DFT results

Q: What does DFT (PBE) give for Ta2Ni (space group I4/mcm, #140) (on the lattice of Zr2Ni)?
A: The density of states within about 0.2 eV of the Fermi level is 1.166 states/eV per atom.

Task: estimate the rev-vdW-DF2 result for Cu2AuIn2 (space group P3m1, #156) (on the lattice of Ni2AuIn2).
Answer: density of states within about 0.2 eV of the Fermi level 0.241 states/eV per atom

Task: estimate the vdW-DF-C09 result for Heusler YAu2In (space group Fm-3m).
Answer: density of states within about 0.2 eV of the Fermi level 0.401 states/eV per atom and mean Fermi velocity 8.504 10⁵ m/s

Q: What does DFT (PBE) give for ordered PtGe0.5Si0.5 (space group Pmn2_1, #31) (-3% biaxial strain in the (001) plane)?
A: The density of states within about 0.2 eV of the Fermi level is 0.256 states/eV per atom, the energy relative to the unstrained cell is 22.29 meV/atom and the mean in-plane stress, positive in tension is -7.402 GPa.

Q: What does DFT-LDA give for HfScW2Mo2 (space group Imm2, #44)?
A: The density of states within about 0.2 eV of the Fermi level is 0.691 states/eV per atom.

Task: estimate the DFT (PBE) result for ordered W0.5Mo0.5 (space group R-3m, #166).
Answer: density of states within about 0.2 eV of the Fermi level 0.806 states/eV per atom and energy relative to the P4/mmm structure 391.4 meV/atom

Task: estimate the DFT (PBE) result for SrZrGa2Pb2 (space group Amm2, #38).
Answer: density of states within about 0.2 eV of the Fermi level 0.526 states/eV per atom

Task: estimate the DFT (PBE) result for LaPt3B (space group P6/mmm, #191) (-0.8% biaxial strain in the (0001) plane).
Answer: density of states within about 0.2 eV of the Fermi level 0.399 states/eV per atom, energy relative to the unstrained cell 1.086 meV/atom and mean in-plane stress, positive in tension -2.063 GPa

Task: estimate the PBE+D3(BJ) result for titanium(IV) sulfide (space group P-3m1, #164) (-1.2% biaxial strain in the (0001) plane).
Answer: density of states within about 0.2 eV of the Fermi level 0.202 states/eV per atom, mean Fermi velocity 3.654 10⁵ m/s, energy relative to the unstrained cell 3.150 meV/atom and mean in-plane stress, positive in tension -2.144 GPa

Task: estimate the r2SCAN meta-GGA result for ordered Hf0.4Ti0.6N (space group C2/m, #12) (+2.25% uniaxial strain along [001]).
Answer: density of states within about 0.2 eV of the Fermi level 0.383 states/eV per atom, energy relative to the unstrained cell 5.963 meV/atom and uniaxial stress, positive in tension 8.307 GPa

Q: What does r2SCAN+rVV10 give for ScInGeS (space group P3m1)?
A: The density of states within about 0.2 eV of the Fermi level is 0.178 states/eV per atom and the mean Fermi velocity is 2.730 10⁵ m/s.

Q: What does WC give for WLi (space group Pmma, #51)?
A: The density of states within about 0.2 eV of the Fermi level is 0.667 states/eV per atom and the mean Fermi velocity is 4.463 10⁵ m/s.